First-principles data

Formula  System  Functional  Remark  Enthalpy relative to the separated reactants at 298 K [kJ/mol]
reactant adduct in the vapor-phase protolysis step Mo(NH2)2Cl3 + NH3 → Mo(NH2)3Cl2 + HCl  in the doublet electronic state  r2SCAN-D4//ωB97X-D3(BJ)  not checked against measurements  -81.4